| Compound | System | Method | Remark | Zn 2p3/2 core ionization energy (relative to the vacuum level of the surface with no adsorbate, calibrated using one experimental peak) [eV] |
|---|---|---|---|---|
| hydroxylated wurtzite ZnO(0001), with 5.6 bridging OH per nm² | surface Zn atom (bonded to 4 O; 1.3 Å below the adsorbate-free surface's top heavy atom; Zn-O 1.95 to 2.11 Å; one of 2 alike) beside the adsorbed product of the step O-H* + O-GaMe2* → (O)2GaMe* + CH4 (earlier: GaMe3 binds at O-H and loses Me as CH4), coverage 0.92 per nm² | r2SCAN ΔSCF on r2SCAN+rVV10 geometries | its lab check passed, but had no case like this; the slab has an unscreened polarization field; the slab's own field lowers the top's lines by roughly 0.2 eV against the substrate's; its calibration, in a metal, may not carry over; the product may have lower forms | 1024.65 |